DFT results

When ordered CrTe0.75Se1.25 (R3) is calculated with hybrid DFT (HSE06), the D(E) averaged from about 0.4 eV below to about 0.4 eV above E_F is 0.240 states/eV per atom, the spin polarisation in the vicinity of the Fermi level is 95.67 % and the maximum local spin moment is 3.647 μB.
We ran r2SCAN+SOC on CaLaZn (Cm) and found that its D(E) averaged from about 0.4 eV below to about 0.4 eV above E_F is 0.913 states/eV per atom.
When Ni2RhSc (P4/mmm) is calculated with DFT (r2SCAN), the D(E) averaged from about 0.4 eV below to about 0.4 eV above E_F is 0.761 states/eV per atom, the spin polarisation in the vicinity of the Fermi level is -35.99 % and the maximum local spin moment is 0.552 μB.
When AuLa2 (Immm) is calculated with DFT (PBEsol), the D(E) averaged from about 0.4 eV below to about 0.4 eV above E_F is 1.425 states/eV per atom, the highest Γ-point phonon frequency of the simulation cell is 107.6 cm⁻¹, the Drude ħω_p (rms average over x, y and z) is 3.911 eV and the ⟨ρλ⟩ (orientational average) is 12.61 10⁻¹⁶ Ω m².
We ran DFT (r2SCAN) on InPd2F8 (C2/m) (+1% uniaxial strain parallel to [010]) and found that its D(E) averaged from about 0.4 eV below to about 0.4 eV above E_F is 0.222 states/eV per atom, its strain energy per atom is 0.440 meV/atom and its uniaxial stress (tension positive) is 1.272 GPa.
When La6N4TeS (C2/m) is calculated with DFT (PBEsol), the D(E) averaged from about 0.4 eV below to about 0.4 eV above E_F is 0.253 states/eV per atom.
We ran WC on Ga2Ru4Sc3Hf3 (I4/mmm) and found that its D(E) averaged from about 0.4 eV below to about 0.4 eV above E_F is 0.344 states/eV per atom.
We ran optB88-vdW on NiCo7Ti4 (P2/m) (P = 20 GPa) and found that its D(E) averaged from about 0.4 eV below to about 0.4 eV above E_F is 1.292 states/eV per atom.
When AgCaF4 (I4/mcm) is calculated with DFT (PBEsol), the D(E) averaged from about 0.4 eV below to about 0.4 eV above E_F is 0.437 states/eV per atom, the shear modulus (VRH average) is 29.29 GPa, the E_VRH is 78.02 GPa, the c11 is 110.7 GPa, the c12 is 54.67 GPa and the c13 is 57.37 GPa.
We ran r2SCAN+SOC on Ga4Ti3HfSb4 (I4mm) and found that its D(E) averaged from about 0.4 eV below to about 0.4 eV above E_F is 0.714 states/eV per atom and its mixing energy relative to TiGaSb and HfGaSb in the P4/nmm structure is 7.744 meV/atom.
We ran optB88-vdW on GeS2 (Pa-3) and found that its D(E) averaged from about 0.4 eV below to about 0.4 eV above E_F is 0.389 states/eV per atom.
We ran optB86b-vdW on In2CaBaAsP (C2/m) (constrained to the BaCaAg2AsP lattice) and found that its D(E) averaged from about 0.4 eV below to about 0.4 eV above E_F is 0.304 states/eV per atom.
We ran DFT (PBEsol) on Bi3Zn4Ba2P (C222) and found that its D(E) averaged from about 0.4 eV below to about 0.4 eV above E_F is 0.303 states/eV per atom, its highest Γ-point phonon frequency of the simulation cell is 208.3 cm⁻¹ and its mixing energy relative to BaZn2Bi2 and BaZn2P2 in the I4/mmm structure is 34.56 meV/atom.
When SnGe13 (I-4m2) is calculated with GFN1-xTB (tight binding), the D(E) averaged from about 0.4 eV below to about 0.4 eV above E_F is 0.082 states/eV per atom.
We ran hybrid DFT (HSE06) on AgAl (Pmmn) and found that its D(E) averaged from about 0.4 eV below to about 0.4 eV above E_F is 0.205 states/eV per atom.
When Co4LuYb (I-4m2) is calculated with PBEsol+SOC (remark: 4f moments left out), the D(E) averaged from about 0.4 eV below to about 0.4 eV above E_F is 1.214 states/eV per atom, the maximum local spin moment is 1.215 μB, the highest atom-resolved orbital moment m_L in absolute value is 0.098 μB and the mixing energy relative to YbCo2 and LuCo2 in the Fd-3m structure is -20.75 meV/atom.
We ran DFT-LDA on Ag4Pt4Pd (I4/mmm) and found that its D(E) averaged from about 0.4 eV below to about 0.4 eV above E_F is 0.815 states/eV per atom.
We ran r2SCAN+rVV10 on ZnPbGeO4 (Pmc21) and found that its D(E) averaged from about 0.4 eV below to about 0.4 eV above E_F is 0.122 states/eV per atom.
When AuAgLa4Mg6 (Fmm2) is calculated with AM05, the D(E) averaged from about 0.4 eV below to about 0.4 eV above E_F is 0.817 states/eV per atom.
We ran PBEsol+SOC on Ag2AlTi (Cmcm) and found that its D(E) averaged from about 0.4 eV below to about 0.4 eV above E_F is 0.756 states/eV per atom.
We ran hybrid DFT (HSE06) on rock-salt TiN and found that its D(E) averaged from about 0.4 eV below to about 0.4 eV above E_F is 0.299 states/eV per atom.
We ran WC on AlGaInSbP4 (Pm) and found that its D(E) averaged from about 0.4 eV below to about 0.4 eV above E_F is 0.156 states/eV per atom.
When YCoGe (P4/nmm) is calculated with DFT (PBEsol), the D(E) averaged from about 0.4 eV below to about 0.4 eV above E_F is 0.905 states/eV per atom and the highest Γ-point phonon frequency of the simulation cell is 260.1 cm⁻¹.
When Al4Rh3Cu (Im-3m) is calculated with r2SCAN-L, the D(E) averaged from about 0.4 eV below to about 0.4 eV above E_F is 0.436 states/eV per atom.